InAl3P2As2 (Pmm2), +0.8% uniaxial strain along [100] | DFT (PBE) | volume: 23.6 Å³/atom
hexagonal Hf$_{3}$FePd$_{2}$Ga$_{3}$ (P$\bar{6}$) | DFT (PBE) | volume: 16.7 Å³/atom